Simulation summary

With HSE06 + transition-state theory with a kT/h prefactor, we obtain for an O vacancy near the interface of SiO2 on the polar faces of 4H-SiC (5.2 Å into the amorphous SiO2 from interface 1, the Si face, (0001), of 4H-SiC against SiO2, total charge 0, reaction: Si-Si + H2O → Si-OH + H-Si) (remark: one path at one site in one model; not checked against measurements) an order of magnitude, log10(k/s⁻¹), of the forward rate with zero-point vibrational energy correction at 125 °C of -1.2, an order of magnitude, log10(k/s⁻¹), of the forward rate with zero-point vibrational energy correction at 400 °C of 4.8, a decadic logarithm of the ZPVE-corrected rate constant of the reverse reaction in s⁻¹ at 125 °C of -26.8 and a decadic logarithm of the ZPVE-corrected rate constant of the reverse reaction in s⁻¹ at 400 °C of -10.3. Calculations on a Si dangling bond (backed by two Si and one O) near the interface of SiO2 on Si0.75Ge0.25(001) strained to Si (0.7 Å into the Si0.75Ge0.25 from interface 2, total charge 0, reaction: Si-H → bare Si + H on a nearby anion) with RPBE + transition-state theory with a kT/h prefactor (remark: one path at one site in one model; the same calculation in HSE06 missed its lab check) yield an order of magnitude, log10(k/s⁻¹), of the forward rate with zero-point vibrational energy correction at 125 °C of -23.8, an order of magnitude, log10(k/s⁻¹), of the forward rate with zero-point vibrational energy correction at 400 °C of -8.6, a decadic logarithm of the ZPVE-corrected rate constant of the reverse reaction in s⁻¹ at 125 °C of 7.5 and a decadic logarithm of the ZPVE-corrected rate constant of the reverse reaction in s⁻¹ at 400 °C of 10.0. Calculations on vacant O site near the boundary between non-crystalline SiO₂ and non-crystalline InGaZnO₄ (2.2 Å into the amorphous InGaZnO4 from interface 2, total charge 0, reaction: the O vacancy + H2 → 2 H on its cations) with RPBE + transition-state theory with a kT/h prefactor (remark: one path at one site in one model; an end point may not be fully relaxed; not checked against measurements) yield an order of magnitude, log10(k/s⁻¹), of the forward rate with zero-point vibrational energy correction at 125 °C of 1.0 and an order of magnitude, log10(k/s⁻¹), of the forward rate with zero-point vibrational energy correction at 400 °C of 6.1. Calculations on Si dangling-bond defect of the Si_2O≡Si type near the interface of SiO₂ on Si(001) (1.2 Å into the Si from interface 1, total charge 0, reaction: Si• + H2 → Si-H + H) with r2SCAN + transition-state theory with a kT/h prefactor (remark: one path at one site in one model; the released atom ends up bonded, not free; the same calculation in HSE06 missed its lab check) yield an order of magnitude, log10(k/s⁻¹), of the forward rate with zero-point vibrational energy correction at 125 °C of 4.0, an order of magnitude, log10(k/s⁻¹), of the forward rate with zero-point vibrational energy correction at 400 °C of 7.9, a decadic logarithm of the ZPVE-corrected rate constant of the reverse reaction in s⁻¹ at 125 °C of -0.6 and a decadic logarithm of the ZPVE-corrected rate constant of the reverse reaction in s⁻¹ at 400 °C of 5.1. With r2SCAN+rVV10 + transition-state theory with a kT/h prefactor, we obtain for a V_O defect in the vicinity of the interface between HfO₂/SiO₂ and Si₀.₇₅Ge₀.₂₅(001) coherently strained to Si (0.3 Å into the Si0.75Ge0.25 from interface 1, the upper (001) face of Si0.75Ge0.25 against SiO2, total charge 0, reaction: Si-Si + H2O → Si-OH + H-Si) (remark: one path at one site in one model; not checked against measurements) an order of magnitude, log10(k/s⁻¹), of the forward rate with zero-point vibrational energy correction at 125 °C of -25.5, an order of magnitude, log10(k/s⁻¹), of the forward rate with zero-point vibrational energy correction at 400 °C of -9.6, a decadic logarithm of the ZPVE-corrected rate constant of the reverse reaction in s⁻¹ at 125 °C of -7.2 and a decadic logarithm of the ZPVE-corrected rate constant of the reverse reaction in s⁻¹ at 400 °C of 1.3. Calculations on a regular Si-O bond near the interface of HfO2/SiO2 on Si(001) (1.7 Å into the amorphous SiO2 from interface 1, the upper (001) face of Si against SiO2, total charge 0, reaction: among the atoms of Si-O + H2, a step that breaks Hf-H and H-H and forms O-H and Si-H) with r2SCAN + transition-state theory with a kT/h prefactor (remark: one path at one site in one model; a more direct path may be much lower; not checked against measurements) yield an order of magnitude, log10(k/s⁻¹), of the forward rate with zero-point vibrational energy correction at 125 °C of -25.3, an order of magnitude, log10(k/s⁻¹), of the forward rate with zero-point vibrational energy correction at 400 °C of -9.4, a decadic logarithm of the ZPVE-corrected rate constant of the reverse reaction in s⁻¹ at 125 °C of 2.4 and a decadic logarithm of the ZPVE-corrected rate constant of the reverse reaction in s⁻¹ at 400 °C of 6.9.